With ωB97M-V//ωB97X-D3(BJ), we obtain for the gas-phase abstraction Ru(acac)3 + H → Ru(CH3C(O)CHC(CH2)O)(acac)2 + H2 (acac: acetylacetonate) (remark: this method missed its lab check on transition metals' reaction enthalpies) an enthalpy of reaction at 298 K of -40.5 kJ/mol, a ΔG_r at 1 bar and 100 °C of -46.3 kJ/mol, a ΔG_r at 1 bar and 200 °C of -48.2 kJ/mol, a ΔG_r at 1 bar and 300 °C of -50.3 kJ/mol and a ΔG_r at 1 bar and 400 °C of -52.4 kJ/mol.

Calculations on the exchange reaction AlH(C₂H₅)₂(g) + BH₃(g) → AlH₂(C₂H₅)(g) + BH₂CH₂CH₃(g) with PBE0-D3(BJ)//ωB97X-D3(BJ) (remark: not checked against measurements) yield an enthalpy of reaction at 298 K of -23.6 kJ/mol.

Calculations on the exchange reaction WH₃Cl₂(g) + SiH₄(g) → WH₄Cl(g) + SiH₃Cl(g) with PW6B95-D3(BJ)//ωB97X-D3(BJ) (remark: not checked against measurements; strong spin-orbit coupling is left out) yield an enthalpy of reaction at 298 K of 69.6 kJ/mol.

Calculations on the reaction of NbF₅ with HBr to form NbBrF₄ and HF in the gas phase with PW6B95-D3(BJ)//ωB97X-D3(BJ) (remark: the same calculation in ωB97M-V missed its lab check on transition metals' reaction enthalpies) yield an enthalpy of reaction at 298 K of 26.7 kJ/mol.

Calculations on the reaction of MoOCl₄ with CH₃CH₂OH to form MoO(CH₃CH₂O)Cl₃ and HCl in the gas phase with r2SCAN-D4//ωB97X-D3(BJ) (remark: the same calculation in ωB97M-V missed its lab check on transition metals' reaction enthalpies) yield an enthalpy of reaction at 298 K of -40.0 kJ/mol.

Calculations on the gas-phase oxidative-addition pathway from RhCl₃ + PH₃ to RhH(PH₂)Cl₃ with PW6B95-D3(BJ)//ωB97X-D3(BJ) (remark: the same calculation in ωB97M-V missed its lab check on transition metals' reaction enthalpies; a ground state's spin is unsure; a species has a lower, rearranged form; the bond is only partly broken in the product) yield an enthalpy of reaction at 298 K of -29.4 kJ/mol.

Calculations on the gas-phase protolysis Ru(acac)3 + HCl → Ru(acac)2Cl + Hacac (Hacac: acetylacetone (enol), acac: acetylacetonate) with PW6B95-D3(BJ)//ωB97X-D3(BJ) (remark: the same calculation in ωB97M-V missed its lab check on transition metals' reaction enthalpies) yield an enthalpy of reaction at 298 K of 69.0 kJ/mol.

With r2SCAN-D4//ωB97X-D3(BJ), we obtain for the gas-phase protolysis SiH2I2 + CH3CH2OH → SiHI2OCH2CH3 + H2 an enthalpy of reaction at 298 K of -107.8 kJ/mol.

With PW6B95-D3(BJ)//ωB97X-D3(BJ), we obtain for the gas-phase abstraction Pt(CH3)3Cp + NH2 → Pt(CH2)(CH3)2Cp + NH3 (remark: the same calculation in ωB97M-V missed its lab check on transition metals' reaction enthalpies) an enthalpy of reaction at 298 K of -30.3 kJ/mol.

Calculations on the gas-phase reaction between IrH(PF₃)₄ and CH₃ yielding Ir(PF₃)₄ and CH₄ by abstraction with PW6B95-D3(BJ)//ωB97X-D3(BJ) (remark: the same calculation in ωB97M-V missed its lab check on transition metals' reaction enthalpies; strong spin-orbit coupling is left out) yield an enthalpy of reaction at 298 K of -103.7 kJ/mol.

With PW6B95-D3(BJ)//ωB97X-D3(BJ), we obtain for the reaction of SiHCl(CH₃)₂ with HCl to form SiHCl₂CH₃ and CH₄ in the gas phase an enthalpy of reaction at 298 K of -98.1 kJ/mol.

With PBE0-D3(BJ)//ωB97X-D3(BJ), we obtain for the gas-phase oxidative addition NbCp(CO)3 + CH4 → NbH(CH3)Cp(CO)3 (remark: the same calculation in ωB97M-V missed its lab check on transition metals' reaction enthalpies) an enthalpy of reaction at 298 K of 6.2 kJ/mol.